fluorinated monoclinic HfO2(-111) with 18.3 × 10¹⁴ F atoms/cm², one impact of a neutral 25 eV Ar atom, incident at 55° from the normal, on a line that passes 1.85 Å from F 1.2 Å above the top and 0.91 Å from F 0.9 Å above the top, slab at 0 K by RPBE on r²SCAN geometries (remark: not checked against measurements; one trajectory, not a mean) → net energy change of the relaxed slab plus any departed species at rest, relative to the pristine slab and the free projectile 0.58 eV
α-quartz SiO2(0001) with 9.7 geminal silanols per nm², after 9.7 exchanges per nm² of OH for Cl, one impact of a neutral 25 eV Ar atom, incident along the normal, on a line that passes 1.93 Å from Cl 0.7 Å above the top and 0.54 Å from O 1.4 Å below the top, slab at 0 K by PBEsol on r²SCAN geometries (remark: not checked against measurements; a longer run might end differently; one trajectory, not a mean; too near zero to tell its sign) → energy of the relaxed slab containing the Ar, plus the ejecta at rest, minus that of the untouched slab and the free projectile 0.00 eV
initially clean Si(100)-p(2×2) buckled-dimer surface with F at a coverage of 13.5 × 10¹⁴ cm⁻², one impact of a neutral 25 eV Ne atom, polar angle 0°, aim 0.1 Å from highest Si, trajectory clearing an F at 0.8 Å above the top by 1.30 Å and an F at 0.6 Å above the top by 1.50 Å, T_slab = 0 K by r²SCAN+rVV10 on r²SCAN geometries (remark: not checked against measurements; one trajectory, not a mean) → net energy change of the relaxed slab plus any departed species at rest, relative to the pristine slab and the free projectile 3.39 eV